Calculated properties

Formula, Space group, System, Method, Remark, Result
amorphous In-Ga-Zn oxide (In:Ga:Zn = 1:1:2), -, "Zn atom (neighbours O at 1.95, 1.98, 2.04 and 2.10 Å; nearest metal Zn at 2.85 Å; 3.1 Å from the defect) at an O vacancy holding one H (charge 0; as H on metal; the missing O was bonded to 1 In and 2 Zn; nearest metals In at 1.6 Å, Zn at 2.2 Å, Zn at 2.4 Å, Zn at 3.1 Å and Ga at 3.4 Å)", LAK on r2SCAN geometries, not checked against measurements; a learned potential made the glass; it may ionize in a larger cell; the isotropic part lacks core polarization; this form is never the stable one in HSE06, ⁶⁷Zn isotropic hyperfine parameter A_iso 4.1 MHz; smallest-magnitude principal value of the ⁶⁷Zn hyperfine tensor 3.9 MHz; principal ⁶⁷Zn hyperfine coupling constant of intermediate magnitude 4.1 MHz; largest-magnitude ⁶⁷Zn A-tensor principal component 4.4 MHz
gas-phase dissociative electron attachment e⁻ + IrMeF2 → IrF2 + CH3⁻, -, -, B2GP-PLYP-D3(BJ)//ωB97X-D3(BJ), not checked against measurements, thermodynamic threshold (T = 0 K) 2.58 eV
SiH4 adsorbed on amorphous SiO2 with 2.1 OSiMe3 and 2.1 OH per nm², -, "coverage 0.69 per nm², intact", rev-vdW-DF2//r2SCAN+rVV10, "not checked against measurements; distant slab atoms move, so it may depend on the cell's size; one small patch, and a learned potential made the glass; the surface is metastable, as it has a lower form", binding energy to the surface (negative if bound) -0.27 eV
low-density a-InGaZnO4 (ρ = 5.24 g/cm³), -, "O atom (bonded to 1 In, 1 Ga and 1 Zn; 2.78 Å from the defect) at an O vacancy holding two H (charge +2; as one H on metal and a hydroxyl; the missing O was bonded to 2 Ga and 2 Zn; nearest metals Ga at 1.8 Å, Ga at 1.9 Å, Zn at 2.6 Å, Zn at 3.4 Å and Zn at 3.6 Å)", r2SCAN, such values missed their lab check; a learned potential made the glass; includes a lasting rearrangement of the glass, electric quadrupole coupling constant C_Q of the O-17 nucleus -5.36 MHz; η (EFG) 0.84
one Zn atom on free-standing monolayer 1T-PtSe2 with one Se vacancy in the upper face, -, where it lands from below, r2SCAN+rVV10, this method missed its lab check, atom height above the monolayer mid-plane -1.97 Å
amorphous In-Ga-Zn-O (In:Ga:Zn = 1:3:2), -, "O atom (bonded to 1 In, 1 Ga and 2 Zn at 1.94 to 2.30 Å), melt-quench model no. 5, without defects", LAK on r2SCAN geometries, "such values missed their lab check; a learned potential made the glass; the sign means little, as η is near 1", electric quadrupole coupling constant C_Q of the O-17 nucleus 1.97 MHz
bare Si(100) p(2×2) surface with tilted dimers, -, "surface Si atom (bonded to 3 Si, and to In of the adsorbate; 0.1 Å below the adsorbate-free surface's top heavy atom) beside intact adsorbed InMe3, adsorbed at a surface density of 0.85 × 10¹⁴ per cm²", PBEsol ΔSCF on r2SCAN+rVV10 geometries, "its lab check passed, but had no case like this; at best metastable, as a reacted form is lower", Si 2p3/2 core-electron binding energy (CEBE) from the adsorbate-free substrate's vacuum level on a scale anchored to one measured line 103.84 eV; binding energy offset of the silicon 2p3/2 photoemission peak from the substrate's own peak -0.50 eV
"Te-doped InAs (F-43m, 6.6×10²⁰ cm⁻³, 3.7% of As sites substituted)", -, "periodic dopant array, charge state q = 0, cell fixed to the undoped r2SCAN+rVV10 lattice, no SOC", TASK on r2SCAN geometries, the same calculation in HSE06 missed its lab check, Burstein–Moss shift of the undoped host at the same electron concentration in the rigid-band approximation 1.403 eV; optical effective mass for the same electron doping modeled by a rigid Fermi-level shift in the undoped host 0.264 m0; unscreened Drude plasma frequency of the pure host with equivalent rigid-band electron doping 1.85 eV
the gas-phase dissociative ionization e⁻ + SiCl3(NH2) → SiCl3 + NH2⁺ + 2 e⁻, -, -, B2GP-PLYP-D3(BJ)//ωB97X-D3(BJ), not checked against measurements, thermodynamic threshold (T = 0 K) 15.70 eV
sigma-9 (221)[1-10] symmetric tilt grain boundary in bcc Mo containing Zr, -, "solute at the most compressed Mo site of the GB, 1 atom per 0.89 nm²", r2SCAN, this method missed its lab check, segregation energy relative to a substitutional site in bulk Mo (negative = favorable segregation) 0.86 eV
amorphous In-Ga-Zn-O (In:Ga:Zn = 4:2:3), -, "Ga atom (bonded to 5 O at 1.89 to 2.14 Å), melt-quench model no. 1, without defects", r2SCAN, such values missed their lab check; a learned potential made the glass, C_Q (e²qQ/h) of ⁷¹Ga 4.6 MHz; η (EFG) 0.76
H2 adsorbed on amorphous Si3N4 with 4.3 NH2 and 4.3 NH per nm², -, "molecular adsorbate, areal density 0.86 nm⁻²", r2SCAN+rVV10, "one small patch, and a learned potential made the glass; the surface is metastable, as it has a lower form", "smallest interatomic distance between non-bonded adsorbate H and surface N atoms 2.59 Å; largest H-H bond length change, adsorbed minus free molecule 0.008 Å"
H_i point defect near the interface of a-Al2O3 on a-SiO2, -, "site in a-SiO2 at 0.3 Å from interface no. 2, bound to 1 O in the +1 state and to 1 Al in the -1 state", HSE06, "one site in one model; the H stays a proton, with its electrons on the stack's own atoms; this method missed its lab check", isotropic 29Si hyperfine parameter at the most spin-polarized atom in charge state 0 -1227.8 MHz
gas-phase dissociative ionization e⁻ + RuCpEt(CO) → RuEt(CO) + Cp⁺ + 2 e⁻, -, -, PBE0-D3(BJ)//ωB97X-D3(BJ), not checked against measurements, thermodynamic threshold (T = 0 K) 12.25 eV
"wurtzite GaN with substitutional Zn on 6.25% of cations, charge-compensated by N vacancies on 2.08% of the N sublattice", -, "zero stress, one Ga45Zn3N47 SQS supercell, best unconstrained minimum-energy path found for switching 48 f.u.", HSE06 on r2SCAN+rVV10 geometries, not checked against measurements, ferroelectric switching energy barrier 99.8 meV per formula unit
TaSi2, P6222, "freestanding [2-1-10]-oriented nanowire, 0.48 nm in diameter,, modeled as a periodic Ta2Si4 cell of 6 atoms", PBEsol on rescaled r2SCAN geometries, this method missed its lab check on elements' work functions; partly reconstructed from the ideal cut; counted from a Fermi level inside its gap, work function 4.38 eV
SiH3CH3(a) → CH3(a) + SiH3(a) at the Si-terminated CoSi2(111) surface, -, -, rev-vdW-DF2, this method missed its lab check, forward activation barrier from the adsorbed reactant 1.71 eV; transition-state energy referenced to the vapor-phase reactant 1.43 eV
gas-phase dissociation SiMe2(OEt)2 → SiMe2(OEt) + OEt, -, -, PBE0-D3(BJ)//ωB97X-D3(BJ), not checked against measurements; a structure keeps a stray imaginary mode, bond cleavage energy at 0 K 4.85 eV
"tetragonal (P42/nmc) phase of ZrO2 doped with Nd on 6.25% of cation sites, with 1.56% of the O sites vacant for charge compensation", -, "fully relaxed Zr30Nd2O63 supercell, one special quasi-random structure", LDA, the same calculation in r2SCAN+rVV10 missed its lab check, total energy difference with respect to the polar Pca2_1 polymorph -21.0 meV per formula unit
aqueous cleavage of the Si-O bond of Si(CH3)3-OSiH3 (a cluster model of a low-k organosilicate) by H2O2 (keeping its O-O bond), -, "microsolvated by 3 extra waters, 1 mol/L etchant, associative route", ωB97M-V/SMD//B3LYP-D4, this method missed its lab check, "effective activation Gibbs energy at 25 °C (maximum rise above the lowest preceding minimum, reactants included) 136.5 kJ mol⁻¹; log10 of the pseudo-first-order Eyring rate constant per bond in s⁻¹ at 25 °C and 1 mol/L etchant -11.1; log10 of the bimolecular Eyring rate constant per bond (L mol⁻¹ s⁻¹, 25 °C, dilute limit) -11.1"
hydroxylated bixbyite In2O3(111) substrate with 3.4 × 10¹⁴ bridging OH groups/cm², -, "C atom (in C2H5S; bonded to 2 H, C and S) of the adsorbed product of the step OH* + EtSH → SEt* + H2O, adsorbed at a surface density of 0.56 × 10¹⁴ per cm²", HSE06 ΔSCF on r2SCAN+rVV10 geometries, not checked against measurements; the product may have lower forms, "core-level C 1s binding-energy shift (relative to C bonded to 2 H, C and S in gaseous EtSH) -1.90 eV"
zinc-blende InAs, -, Rh at the In position (Rh_In), r2SCAN+rVV10 with HSE06 band edges, a lower state may be missing; a further charge may be stable; this method missed its lab check, highest stable charge state 1 e; minimum stable charge state 0.00 e
amorphous HfO2 on amorphous In2O3, -, Hf atom (bonded to 6 O at 2.04 to 2.33 Å; 1.9 Å from the defect's centre; 0.4 Å into the amorphous HfO2 from the interface) at an O vacancy with added 2 H (charge +4; 0.3 Å into the amorphous In2O3 from the interface) in a stack, PBEsol ΔSCF on HSE06 geometries, atoms' shifts narrowly missed their lab check; one small model of the interface; includes a wider rearrangement of the stack; atoms move off their sites; the passivant doesn't stay bonded at the defect; the frozen core made Hf's shifts 21% too large in test molecules, "Hf 4f chemical shift relative to the same atom in the absence of the defect 0.43 eV; Hf 4f binding-energy shift excluding final-state screening, vs. the same atom with no defect 0.41 eV; final-state component of the Hf 4f CLS vs. the same atom in the defect-free cell 0.02 eV"
Ru(10-10) with one top-layer Ru atom replaced by Ga, -, -, rev-vdW-DF2, -, Ga z-coordinate relative to the top atoms of the clean slab (positive towards vacuum) 0.13 Å; off-centre displacement of the gallium atom 0.13 Å; nearest-neighbor Ga–Ru distance 2.65 Å; QTAIM charge of Ga 0.26 e; largest atomic displacement in the host lattice 0.06 Å
amorphous In-Ga-Zn-O (In:Ga:Zn = 1:3:6), -, "O atom (bonded to 4 Zn at 1.93 to 2.13 Å), melt-quench model no. 2, without defects", HSE06 on r2SCAN geometries, such values missed their lab check; a learned potential made the glass, electric quadrupole coupling constant C_Q of the O-17 nucleus 2.71 MHz
self-trapped holes (a peroxide at charge +2) in amorphous In-Ga-Zn oxide (In:Ga:Zn = 3:2:1), -, "on atoms within a few Å of an O site at the top of the valence band, originally bonded to Zn at 1.90 Å, In at 2.08 Å, In at 2.10 Å", HSE06, "a learned potential made the glass; not checked against measurements, and a related check on crystals missed; a single hole may be bound too weakly; one site in one model", defect correlation energy U_eff -0.57 eV
alpha-Al2O3, R-3c, "Hf at the Al position (Hf_Al), zero net charge, N↑ − N↓ = 1", HSE06, -, nearest-neighbor Hf–O distance 1.99 Å; distance between Hf and its 2nd closest neighboring O atom 2.02 Å; distance between Hf and its 3rd closest O neighbor 2.03 Å; interatomic distance r between Hf and its 4th–5th closest O atoms 2.16 Å; Hf–O distance (6th nearest O atom) 2.17 Å
WF6/SiH3CH3 thermal ALD of WSi2 (WF6 dosed first) on Si-terminated t-WSi2(112) (t = tetragonal), -, "doses: 10 Pa for 2 s then 100 Pa for 10 s, with 5 s purges", a mean-field microkinetic model on RPBE//rev-vdW-DF2 (worse than guessing on published processes), "this model missed its lab check; some by-products' volatility is assumed; saturation is unsure, as dense layers rebuild the surface; self-limited growth, off the film's composition; not yet steady", net Si gain per ALD cycle at a substrate temperature of 400 °C 0.00 atoms/nm²; net W gain per ALD cycle at a substrate temperature of 400 °C 0.22 atoms/nm²
ZrO2, Pca21, interstitial Mn, DD-RSH-CAM, a lower state may be missing; less sure for a partly filled d or f shell; a charge may not be stable; this method missed its lab check, (+/0) CTL above the VBM 5.31 eV; (+/0) CTL below the CBM 1.16 eV; (0/-) CTL above the VBM 5.46 eV; (0/-) CTL below the CBM 1.01 eV; (-/2-) CTL above the VBM 5.79 eV; (-/2-) CTL below the CBM 0.68 eV
cubic diamond (C), -, "H interstitial (H_i), charge +1, C1 but nearly C2 symmetry, local vibrational mode: the 2nd highest of 2", r2SCAN, -, "harmonic frequency ω 1883 cm^-1; harmonic vibrational frequency (96-site supercell, single k-point) 1852 cm^-1; ω_harm (defect H → D) 1531 cm^-1"
Ge(100)-(2×1) with H-Ge-Ge-H dimers versus OH-terminated amorphous SiO2 (4.1 groups/nm²), -, "initial uptake of PH3 with no inhibitor, precursor supplied at 10 Pa", transition-state theory on optB88-vdW//r2SCAN+rVV10 (no better than guessing on published processes), "r2SCAN+rVV10 missed its lab check on sticking probabilities; first steps on ideal surfaces, not a film's selectivity; one patch of a glass that a learned potential made; the limits are for a further step that takes 1 s or no time; the slab has a lower form; this approach missed its lab check on selectivity", "decadic logarithm of the rate of uptake on H-terminated Ge normalised to that on SiO2 (lower bound, 400 °C) 2.3; decadic logarithm of the rate of uptake on H-terminated Ge normalised to that on SiO2 (lower bound, 500 °C) 1.6; decadic logarithm of the rate of uptake on H-terminated Ge normalised to that on SiO2 (lower bound, 600 °C) 1.4; upper bound of log₁₀ of the uptake rate on hydrogen-terminated germanium relative to SiO2 at 400 °C 10.6; upper bound of log₁₀ of the uptake rate on hydrogen-terminated germanium relative to SiO2 at 500 °C 9.4; upper bound of log₁₀ of the uptake rate on hydrogen-terminated germanium relative to SiO2 at 600 °C 8.4"
the reaction BO* → B* + O* on Si-terminated PtSi(011) (axes b < a < c), -, -, optB88-vdW//rev-vdW-DF2, not checked against measurements; the surface itself rearranges, ΔE_rxn (species adsorbed separately) 1.65 eV